First-principles data

Mo2Fe3Si [P63/mmc] by DFT (r2SCAN) → formation enthalpy -0.18 eV per atom